Computed values

compound; space group; functional; log moment slope with log volume; hydrostatic bulk modulus [GPa]
Al2Cu2Co2TiHf; P-4m2, No. 115; r²SCAN; 1.49; 151
W3VP8; Cm, No. 8; r²SCAN; 5.11; 183
Y2CoRhC; P4/mmm; r²SCAN; 1.54; 120
Fe2Ni8Pd; C2/m; r²SCAN; 0.56; 204
Fe4VZr5; P4/mmm, No. 123; r²SCAN; 3.08; 112
GaVHf; I4/mmm, No. 139; r²SCAN; 2.23; 130
ZnZrSc2; P4/mmm, No. 123; r²SCAN; 8.83; 73.8
Ni3Fe; R-3m, No. 166; r²SCAN; 0.59; 205
TaLi4O5; I4/m, No. 87; r²SCAN; 0.20; 84.1
Suzuki phase MnNa6Cl8; -; r2SCAN+U; 0.00; 23.7
Ir5Ru2Cr; Fmm2, No. 42; r²SCAN; 2.51; 328
Ni7LuO12; Im-3, No. 204; r2SCAN+U; 1.44; 210